Simulation summary

Compound; Symmetry; System; Theory; Result
BaCdPt; P4/nmm, #129; +2.4% biaxial strain in the (001) plane, other dimensions held; r²SCAN; "mean nearest-neighbor separation 3.066 Å; min. Pt–1NN distance 2.885 Å; longest Pt–X distance (X = first-shell neighbor) 2.885 Å"
ZrTiNi₂Ge₂; Pmn2₁, #31; on the lattice of HfZrNi2Ge2; r²SCAN; "mean nearest-neighbor separation 2.514 Å; Ti-site bond length averaged over the 16 nearest neighbours 3.036 Å"
Ag2O3; Fdd2; +3.38% shear strain between [010] and [001]; HSE06; "mean nearest-neighbor separation 1.960 Å; min. Ag–1NN distance 1.938 Å; longest Ag–X distance (X = first-shell neighbor) 2.044 Å"
Al₈P₂As₄BiSb; I4̄2m, #121; on the lattice of Ga8P2As4BiSb; r²SCAN; "mean nearest-neighbor separation 2.466 Å; Al-site bond length averaged over the 4 nearest neighbours 2.494 Å"